Computed values

Q: What does DD-r2SCAN give for Mg on Al's site next to a vacancy of Al in wurtzite AlN (P63mc) (net spin 2 μB at charge +2 and 1 μB at charge +1, in a metastable form at charge +1) (remark: the same atoms are lower as another defect; one charge is never the lowest (negative U); such values missed their lab check)?
A: The emission width at 0 K (electron capture at charge +2) is 0.58 eV.

Task: estimate the PBEsol on r2SCAN+rVV10 geometries result for (111)-oriented polar orthorhombic ZrO2 (space group Pca2_1) between short-circuited (0001)-oriented ruthenium electrodes (6 cation planes thick, hcp Ru strained to fit the film, abrupt single-domain model, polarization counted from cubic fluorite, with 1/2 O added and 1/2 H added for each outermost cation at its top interface, polarized away from the top interface) (remark: not checked against measurements; includes any change in the interface's reconstruction).
Answer: energy change from the stoichiometric interface (relative to O2 and H2 at 0 K, uncorrected) -2.65 eV per OH added

Task: estimate the DD-RSH-CAM result for a Pd interstitial defect in cubic Sc2O3 (Ia-3) (remark: a further charge may be stable; a lower state may be missing; this method missed its lab check).
Answer: highest stable charge 4 e and lowest stable charge 0.00 e

Task: estimate the DD-PBE0 on HSE06 geometries result for W replacing Hf paired with Y replacing Zr in HfZrO4 (Pc) (polar orthorhombic phase, Hf and Zr in alternate (001) planes, charge -1, spin 1, about C1 symmetry, nucleus: Hf with 7 O at 2.05 to 2.24 Å, 3.52 Å from the atom with the most spin) (remark: hardly checked against measurements for such a metal; the isotropic part lacks core polarization).
Answer: isotropic ¹⁷⁷Hf hyperfine coupling a 5.59 MHz and axial ¹⁷⁷Hf hyperfine coupling b (A∥ = a + 2b) 0.32 MHz

Task: estimate the harmonic transition-state theory on optB88-vdW//rev-vdW-DF2 result for the reaction SiH3N(CH3)2* → SiH2N(CH3)2* + H* on Si-terminated C54-TiSi2(111) precovered with 3.9 (Cp) per nm² (in-plane cell area 1.82 nm²) (remark: the same calculation in rev-vdW-DF2 missed its lab check on clean surfaces' barriers; it may split as it lands; the layer has a lower arrangement that the search missed; getting through the layer probably has a higher barrier; may be too fast, as any rise to the separated fragments isn't counted).
Answer: log10 of the forward rate constant in s⁻¹ (200 °C) 2.3, log10 of the forward rate constant in s⁻¹ (300 °C) 3.6 and log10 of the forward rate constant in s⁻¹ (400 °C) 4.6

Q: What does RPBE ΔSCF on r2SCAN+rVV10 geometries give for an O atom (in CH2O; bonded to C, and to 2 Ta of the surface) of the adsorbed product of the step OMe* → H2C=O* + H* (earlier: OMe is adsorbed alone) on clean (110) surface of tantalum (adsorbate coverage of 0.81 per nm²) (remark: the product may have lower forms)?
A: The core-level O 1s binding energy (from the Fermi level, calibrated to one measured line) is 531.52 eV.

Task: estimate the optB86b-vdW on r2SCAN geometries result for Mn replacing Mo in MoSi2 (I4/mmm) (chemical potentials bounded by the elemental phases or spontaneous vacancy formation, competing compounds not considered) (remark: not checked against measurements; may not be converged with the cell's size).
Answer: solution energy (Mo-rich, Mn from bulk Mn) 0.84 eV and solution energy (Si-rich, Mn from bulk Mn) -0.53 eV

Task: estimate the HSE06 hybrid DFT result for Rh replacing Ga in beta-Ga2O3 (charge +2, spin 1, on the Ga site with 6 O at a mean 2.00 Å, about Cs symmetry, nucleus: O with 1 Rh at 1.91 Å and 2 Ga at 1.91 to 2.05 Å, 1.91 Å from the atom with the most spin, mean of 2 alike).
Answer: isotropic ¹⁷O hyperfine coupling a -13.8 MHz, axial ¹⁷O hyperfine coupling b (A∥ = a + 2b) -21.0 MHz, quadrupole coupling eQVzz/h of ¹⁷O -4.15 MHz, field-gradient asymmetry η 0.27, net spin on the atom (in its Voronoi cell) 0.247 electrons and net s spin on the atom (in its PAW sphere) 0.005 electrons